Relaxed structures from a DFT study of a Si vacancy near the interface of Al2O3 on 4H-SiC(0001)

They can include metastable forms and reference structures, such as a clean host or a free molecule. Learned potentials proposed many of the starting structures, and made any amorphous part.

A periodic cell (Al100C150H8O162Si149, charge +2), relaxed in HSE06:
569
Lattice="10.6706 11.0892 0 -11.5242 11.0892 0 0.2194 0.2714 24.2736" pbc="T T T"
C -3.356 11.877 0.127
C 7.741 11.877 0.129
C -0.782 3.073 0.231
C -3.792 3.737 0.223
C -4.619 6.648 0.233
C 0.428 8.197 0.213
C -5.518 9.619 0.189
C 5.577 9.617 0.186
C -1.209 14.162 0.226
C -4.221 14.824 0.219
C -7.251 15.517 0.187
C 3.848 15.518 0.182
C -5.049 17.734 0.231
C 0.001 19.287 0.214
C 0.047 0.081 0.293
C -7.676 7.509 0.28
C 3.42 7.505 0.28
C -2.426 8.903 0.253
C -8.518 10.47 0.279
C 2.579 10.469 0.276
C -0.379 11.17 0.288
C -6.359 12.596 0.328
C 4.74 12.597 0.322
C -2.854 19.991 0.253
C 2.207 2.327 0.38
C 1.281 5.224 0.373
C -1.645 5.968 0.437
C 1.78 13.416 0.373
C 0.855 16.315 0.367
C -2.075 17.057 0.433
Si -2.5 2.511 0.799
Si -6.365 6.183 0.771
Si 4.73 6.18 0.774
Si -4.21 8.392 0.796
Si 6.885 8.39 0.795
Si -5.047 11.344 0.81
Si 6.05 11.344 0.81
Si -2.926 13.601 0.794
Si 0.451 1.83 0.888
Si -3.374 5.439 0.911
Si 1.695 7.003 0.871
Si -7.184 9.202 0.908
Si 3.913 9.198 0.906
Si -10.232 9.89 0.888
Si 0.867 9.889 0.885
Si -2.104 10.671 0.856
Si 8.991 10.671 0.858
Si 0.025 12.92 0.881
Si -5.926 14.348 0.852
Si 5.173 14.349 0.85
Si -3.804 16.527 0.909
Si 1.27 18.095 0.868
Si 2.627 4.044 1.009
Si -1.192 7.69 0.993
Si -8.042 12.15 0.995
Si 3.057 12.151 0.985
Si 2.202 15.135 1.002
Si -1.62 18.779 0.991
Si -0.399 4.729 1.063
Si -0.825 15.82 1.055
C -2.503 2.512 2.732
C -6.365 6.218 2.71
C 4.731 6.211 2.715
C -4.194 8.432 2.72
C 6.9 8.425 2.717
C -5.056 11.378 2.734
C 6.037 11.374 2.729
C -2.928 13.601 2.729
C 0.486 1.793 2.785
C -3.37 5.464 2.798
C 1.745 6.954 2.78
C -7.209 9.2 2.786
C 3.887 9.191 2.782
C -10.188 9.916 2.781
C 0.912 9.914 2.778
C -2.077 10.659 2.757
C 9.015 10.657 2.757
C -8.054 12.136 2.841
C 3.044 12.136 2.829
C 0.063 12.883 2.777
C -5.926 14.346 2.761
C 5.172 14.35 2.756
C 2.189 15.106 2.848
C -3.8 16.548 2.797
C 1.321 18.049 2.776
C -1.65 18.785 2.845
C 2.613 4.013 2.857
C -0.385 4.731 2.894
C -1.221 7.697 2.85
C -0.809 15.822 2.886
Si -1.235 1.292 3.394
Si -2.107 4.225 3.437
Si -5.084 4.988 3.39
Si 3.043 5.747 3.421
Si -2.943 7.197 3.411
Si -5.915 7.941 3.358
Si 5.181 7.932 3.362
Si -8.913 8.684 3.41
Si 2.185 8.678 3.409
Si -0.799 9.432 3.415
Si 7.31 10.149 3.377
Si -3.782 10.154 3.377
Si -6.75 10.903 3.423
Si 4.341 10.897 3.413
Si -9.773 11.637 3.422
Si 1.329 11.636 3.412
Si -1.655 12.384 3.385
Si -4.634 13.108 3.368
Si 6.461 13.106 3.367
Si -7.616 13.867 3.442
Si 3.484 13.868 3.432
Si -2.53 15.315 3.428
Si -5.513 16.07 3.397
Si 2.618 16.841 3.413
Si -3.37 18.282 3.407
Si -1.231 20.52 3.415
Si 0.906 3.5 3.466
Si 0.057 6.468 3.464
Si 0.484 14.592 3.453
Si -0.368 17.561 3.456
C -1.233 1.29 5.296
C 0.91 3.5 5.344
C -2.096 4.239 5.326
C 3.043 5.728 5.317
C 0.055 6.463 5.341
C -2.945 7.209 5.309
C -5.92 7.945 5.272
C 5.175 7.925 5.279
C -8.906 8.685 5.305
C 2.191 8.671 5.304
C -0.794 9.432 5.307
C 7.305 10.145 5.28
C -3.778 10.158 5.287
C -6.754 10.904 5.322
C 4.327 10.889 5.301
C -9.764 11.635 5.314
C 1.339 11.632 5.3
C -1.645 12.385 5.29
C -4.634 13.112 5.286
C 6.453 13.106 5.277
C -7.623 13.853 5.329
C 3.478 13.856 5.316
C 0.492 14.593 5.328
C -2.512 15.327 5.317
C -5.507 16.063 5.304
C 5.591 16.079 5.29
C 2.62 16.827 5.307
C -0.366 17.558 5.331
C -3.369 18.284 5.3
C -1.231 20.518 5.302
Si 0.473 1.772 5.933
Si 2.62 4.002 5.944
Si -0.382 4.734 5.946
Si -3.374 5.482 5.925
Si -6.345 6.226 5.921
Si 4.748 6.208 5.938
Si 1.764 6.952 5.947
Si -1.232 7.704 5.923
Si -4.226 8.442 5.919
Si 6.875 8.424 5.919
Si -7.196 9.174 5.92
Si 3.901 9.16 5.921
Si 0.92 9.906 5.92
Si -2.074 10.664 5.904
Si 9.005 10.652 5.913
Si -5.039 11.393 5.922
Si 6.031 11.379 5.911
Si -8.053 12.126 5.932
Si 3.049 12.125 5.919
Si 0.069 12.866 5.917
Si -2.932 13.605 5.909
Si 8.148 13.602 5.926
Si -5.917 14.336 5.935
Si 5.187 14.35 5.916
Si 2.202 15.095 5.927
Si -0.795 15.829 5.927
Si -3.797 16.562 5.92
Si 1.342 18.052 5.936
Si -1.661 18.79 5.92
Si 0.475 20.997 5.923
C 0.474 1.768 7.816
C 2.621 3.991 7.834
C -0.382 4.735 7.831
C -3.368 5.499 7.812
C 4.75 6.188 7.839
C 1.763 6.938 7.834
C -1.232 7.713 7.803
C 6.87 8.414 7.811
C -4.238 8.46 7.823
C -7.202 9.184 7.821
C 3.897 9.153 7.821
C 0.932 9.894 7.806
C 8.998 10.649 7.8
C -2.055 10.664 7.809
C -5.018 11.396 7.846
C 6.019 11.372 7.799
C -8.051 12.117 7.825
C 3.051 12.123 7.805
C 0.083 12.864 7.8
C -2.918 13.623 7.811
C 8.14 13.606 7.817
C -5.913 14.315 7.844
C 5.19 14.357 7.806
C 2.206 15.093 7.813
C -0.785 15.834 7.809
C -3.786 16.559 7.805
C 4.327 17.322 7.816
C 1.343 18.047 7.822
C -1.663 18.787 7.799
C 0.469 20.985 7.807
Si -0.821 3 8.432
Si -1.661 5.992 8.438
Si 0.482 8.172 8.442
Si -2.522 8.936 8.413
Si -8.51 10.395 8.438
Si 2.631 10.401 8.448
Si -0.326 11.133 8.404
Si -3.302 11.909 8.44
Si 7.708 11.873 8.434
Si 4.76 12.624 8.42
Si -9.341 13.356 8.431
Si 1.793 13.366 8.434
Si -1.192 14.105 8.396
Si -4.213 14.854 8.441
Si 3.913 15.59 8.434
Si 0.926 16.32 8.439
Si -2.08 17.067 8.428
Si 3.045 18.547 8.449
Si 0.04 19.259 8.442
Si -2.952 20.01 8.434
Si -0.816 22.214 8.424
Si 1.331 5.213 8.465
Si -4.641 6.73 8.458
Si 3.471 7.426 8.463
Si 5.6 9.645 8.457
Si -5.512 9.7 8.469
Si -6.331 12.574 8.453
Si 6.886 14.874 8.453
Si -7.193 15.545 8.479
Si -5.063 17.774 8.461
C -0.844 2.993 10.314
C -1.653 6.03 10.309
C -4.647 6.786 10.348
C 0.483 8.161 10.338
C 8.562 8.923 10.314
C -2.562 8.993 10.287
C -8.552 10.392 10.336
C -0.316 11.131 10.288
C 7.677 11.871 10.329
C 4.76 12.639 10.293
C -9.349 13.355 10.328
C 1.803 13.373 10.347
C -1.195 14.074 10.272
C -4.201 14.808 10.344
C 3.916 15.594 10.329
C 0.927 16.299 10.338
C -2.062 17.068 10.301
C 0.037 19.237 10.338
C -0.828 22.201 10.306
C 1.328 5.187 10.373
C 3.466 7.398 10.364
C 5.588 9.626 10.364
C -5.578 9.838 10.409
C 2.628 10.409 10.359
C -6.298 12.421 10.368
C 6.89 14.918 10.371
C -7.176 15.469 10.397
C -5.051 17.737 10.355
C 3.03 18.545 10.351
Si -2.012 10.659 10.816
Si -2.894 13.58 10.765
Si 0.443 1.754 10.885
Si -0.424 4.733 10.938
Si -1.243 7.744 10.946
Si 8.972 10.651 10.899
Si -8.144 12.1 10.935
Si 0.097 12.861 10.886
Si 8.107 13.598 10.893
Si 5.199 14.361 10.915
Si 2.22 15.102 10.938
Si -0.797 15.829 10.908
Si 4.337 17.326 10.947
Si 0.423 20.957 10.943
Si 2.608 3.963 10.979
Si -3.325 5.586 11.029
Si 4.772 6.153 10.968
Si 1.753 6.899 10.972
Si 6.872 8.388 10.993
Si -4.257 8.516 11.035
Si 3.886 9.131 10.961
Si -7.319 9.163 11.005
Si 0.938 9.861 10.952
C -5.721 11.195 11.039
Si 5.97 11.365 10.975
Si 3.083 12.15 10.958
Si -5.867 14.223 11.022
Si -3.712 16.588 11.031
Si 1.318 18.011 10.964
Si -1.68 18.8 10.956
O -5.613 11.235 12.313
H 0.477 1.718 12.361
O -2.198 10.885 12.377
H 0.077 12.813 12.36
O -3.05 13.364 12.384
H 4.306 17.302 12.437
O -0.562 4.688 12.517
H 4.735 6.144 12.459
O 9.053 10.738 12.534
O 7.966 13.52 12.548
O -0.843 15.781 12.493
O 1.828 6.857 12.634
O -1.371 7.936 12.591
O 6.908 8.238 12.589
O -4.202 8.349 12.618
O 3.74 9.222 12.615
O -7.471 9.259 12.645
O 0.89 9.651 12.591
O 5.726 11.393 12.597
O -8.089 12.183 12.578
O 3.207 12.243 12.634
O 5.178 14.29 12.586
O 2.359 15.119 12.618
O 1.398 17.965 12.624
O -1.785 18.985 12.61
O 0.403 20.778 12.589
O 2.652 3.937 12.665
O -3.116 5.755 12.659
O -5.76 14.128 12.651
O -3.435 16.738 12.659
Al 4.232 10.813 13.469
Al 3.597 14.015 13.55
Al -3.019 7.448 13.563
Al -7.006 10.934 13.599
Al -1.969 12.166 13.636
Al -4.387 13.603 13.627
Al -3.392 18.541 13.564
Al -1.785 4.166 13.659
Al 2.047 8.467 13.668
Al -0.878 9.347 13.73
Al 9.085 12.161 13.723
Al -2.056 15.384 13.667
Al 1.579 19.595 13.663
Al -1.371 20.559 13.673
Al 6.46 13.485 13.763
Al -8.103 13.693 13.812
Al 2.116 16.523 13.928
Al 2.51 5.38 13.951
O -0.854 2.656 14.125
O -1.238 13.757 14.084
O -0.647 11.091 14.266
O 10.445 11.171 14.397
O -3.643 12.139 14.467
O -3.664 14.924 14.541
O -3.39 3.819 14.57
O -2.387 8.911 14.607
O 2.706 10.136 14.584
O -8.421 10.201 14.637
O 7.498 12.139 14.597
O -6.852 12.642 14.596
O 4.711 13.076 14.64
O -2.824 20.012 14.61
O 2.876 7.039 14.73
O -9.568 12.872 14.715
O 3.496 15.499 14.726
O 2.425 18.189 14.728
O 3.793 4.233 14.78
O 0.492 8.746 14.786
Al 1.064 11.048 14.838
O 1.542 12.76 14.838
O 0.045 19.933 14.786
Al -10.061 11.043 14.872
O 0.824 15.643 14.95
O 1.187 4.57 14.966
Al 0.244 13.899 15.03
Al 0.587 2.853 15.052
O -1.367 5.271 15.052
O -5.914 10.338 15.089
O 5.13 10.491 15.14
O -1.719 16.444 15.057
O -3.504 6.849 15.239
O -3.911 17.93 15.222
Al -3.186 5.164 15.739
Al -4.439 11.174 15.694
Al -3.568 16.269 15.728
Al 6.67 11.199 15.781
Al 0.091 5.522 16.008
Al -0.256 16.598 16.004
Al -7.253 9.588 16.078
Al 3.808 9.632 16.069
Al -2.961 8.402 16.223
Al 4.315 12.479 16.242
Al -3.376 19.498 16.221
Al -6.82 12.436 16.311
Al -7.12 15.464 16.423
Al 4.004 15.487 16.416
Al 2.834 7.167 16.487
Al 2.403 18.256 16.492
O -0.148 2.403 16.634
O 0.97 6.897 16.645
Al 0.372 8.623 16.626
O 0.553 10.694 16.584
O -10.495 10.758 16.625
O -0.597 13.491 16.605
O 0.548 18.003 16.634
Al -0.054 19.724 16.616
O -5.307 15.451 16.688
O -6.585 7.982 16.846
O 4.514 8.016 16.822
O -8.795 8.896 16.84
O 2.297 8.895 16.833
O -5.12 12.522 16.771
O 5.799 15.476 16.76
O 7.355 10.026 16.89
O -3.731 10.053 16.858
O 5.97 12.487 16.896
O 3.449 11.142 17.009
O -1.402 8.462 17.146
O -7.573 11.066 17.08
O 3.615 13.87 17.133
O -1.822 19.571 17.148
O -7.473 13.851 17.176
O -2.217 5.086 17.317
O 3.243 5.536 17.271
O -2.646 16.166 17.305
O 2.808 16.62 17.261
Al 0.241 0.995 17.628
Al -0.208 12.055 17.556
O -0.082 15.798 17.639
O 0.325 4.718 17.654
O -3.814 7.469 17.714
Al -4.678 14.047 17.67
Al 6.415 14.046 17.712
Al -1.492 14.665 17.748
O -4.24 18.542 17.699
Al -1.072 3.582 17.767
Al 1.902 10.458 17.839
Al -9.168 10.449 17.863
O -3.001 13.726 18.073
O 8.101 13.734 18.115
Al -5.478 7.779 18.221
Al 5.62 7.788 18.201
Al 1.863 5.188 18.424
Al -2.464 6.499 18.366
O -9.648 12.203 18.395
O 1.404 12.193 18.36
Al 1.454 16.253 18.429
Al -2.886 17.584 18.36
O -1.452 11.229 18.524
O 0.572 9.081 18.606
O 9.659 11.217 18.55
Al -8.24 13.23 18.642
Al 2.844 13.199 18.575
O 0.152 20.172 18.609
Al -3.975 10.32 18.656
Al 7.112 10.313 18.683
O -5.553 9.49 18.877
O 5.533 9.487 18.882
Al -1.208 9.09 18.982
Al -1.632 20.19 18.981
O -0.431 2.571 19.201
O 2.366 3.579 19.225
O -0.888 13.697 19.212
O 1.942 14.638 19.206
O 2.686 9.999 19.328
O -5.366 14.563 19.337
O -1.284 7.257 19.426
O -8.411 9.998 19.368
Al -2.383 12.549 19.388
Al 8.713 12.536 19.408
O 5.727 14.557 19.368
O -1.709 18.345 19.418
O -5.741 6.463 19.526
O 5.356 6.468 19.514
O -4.161 11.914 19.51
O 6.942 11.901 19.543
O -6.914 12.281 19.489
O 4.166 12.277 19.479
O -2.917 9.319 19.604
O 8.179 9.306 19.611
O 1.685 6.45 19.69
Al -6.793 10.465 19.675
Al 4.295 10.464 19.68
O 1.26 17.522 19.686
O -2.969 5.523 19.765
Al 1.774 8.435 19.837
O -3.392 16.609 19.757
Al 1.344 19.515 19.845
Al -5.05 16.217 19.949
Al -4.625 5.124 19.959
Al 1.006 2.847 20.138
Al 0.575 13.926 20.12
Al 5.473 13.148 20.466
Al -5.603 13.154 20.451
O -7.73 8.123 20.617
O 3.373 8.14 20.611
Al -1.674 6.302 20.93
O -0.899 9.707 20.948
Al -2.097 17.39 20.924
O 1.084 12.457 21.047
O -1.326 20.801 20.951
Al -6.678 6.892 21.075
Al 4.418 6.899 21.063
O -10.008 12.468 21.061
O 0.653 4.191 21.196
O -1.916 12.251 21.191
O 9.187 12.26 21.205
O 0.241 15.268 21.194
Al 1.497 5.819 21.436
Al -2.589 9.196 21.407
Al 8.512 9.192 21.412
O -6.593 10.32 21.439
O 4.502 10.327 21.442
Al 1.073 16.9 21.432
O 1.36 9.097 21.523
Al -0.379 11.354 21.497
Al 10.722 11.356 21.505
O 0.932 20.18 21.53
O 3.415 5.478 21.611
O 3.986 13.643 21.612
O -7.11 13.655 21.605
O 2.989 16.559 21.612
O -0.082 6.848 21.742
O -2.825 7.41 21.711
O -0.506 17.934 21.735
O -3.251 18.493 21.711
O -4.653 5.15 21.79
O -4.32 13.434 21.781
O 6.771 13.431 21.793
O -5.08 16.238 21.781
O -5.375 7.877 21.864
O 5.721 7.878 21.86
O -1.862 4.705 22.023
Al -8.077 9.329 22.047
O -3.838 10.367 21.966
O 7.263 10.364 21.971
O -2.284 15.791 22.017
Al 3.019 9.329 22.054
Al -8.538 12.533 22.145
Al 2.55 12.53 22.137
Al -3.269 12.035 22.382
Al 7.825 12.036 22.387
Al -3.446 3.96 22.53
Al -0.012 8.527 22.537
Al -5.352 9.597 22.495
Al 5.746 9.598 22.493
Al -3.87 15.051 22.524
Al -0.438 19.611 22.541
Al -4.213 6.789 22.577
Al -7.586 15.161 22.627
Al 3.51 15.153 22.626
Al -4.643 17.877 22.574
Al -0.693 15.309 22.741
Al -0.271 4.226 22.75
O -7.568 8.058 23.143
O 3.524 8.051 23.142
O -1.74 9.147 23.127
O -8.337 10.963 23.053
O 2.753 10.961 23.05
O -0.05 11.435 23.148
O -2.166 20.231 23.128
O 2.616 2.815 23.2
O 1.222 5.26 23.233
O -11.143 11.434 23.154
O 2.18 13.904 23.192
O 0.793 16.352 23.229
H -6.168 12.863 23.507
H 4.936 12.865 23.503
H -1.374 6.287 23.623
H -1.808 17.375 23.619
